Computed values

formula & space group & case & theory & E_vac − E_F [eV] \\
\hline
TaRh & P2/m & (001) face, film 4.5 angstroms in thickness & HSE06 & 4.59 \\
OsO2Cl2 & - & nanosheet & PBEsol+SOC & 6.95 \\
Fe10Si & - & thin (100)-oriented layer, about 10 Å thick, with cobalt in place of the outermost iron & r2SCAN & 4.24 \\
Y3Ru2Zn & P4/mmm & (110) face, film 9.6 angstroms in thickness & r2SCAN+SOC & 3.58 \\